DFT (PBE) run on LuNbO8Si2 (space group I-4m2) finished: elastic modulus C13 = 128.8 GPa, elastic modulus C33 = 447.5 GPa, elastic modulus C44 = 90.12 GPa, VRH Poisson's ratio = 0.293, speed of sound (longitudinal, polycrystalline) = 7.587 km s⁻¹, shear sound speed (polycrystalline) = 4.106 km s⁻¹